Q: What does rev-vdW-DF2 give for Al(C2H5)2(hfac) adsorbed on Al-terminated θ-CuAl2(001) (hfac: hexafluoroacetylacetonate)?
A: The length of the C–F bond in the adsorbed state is 1.36 Å.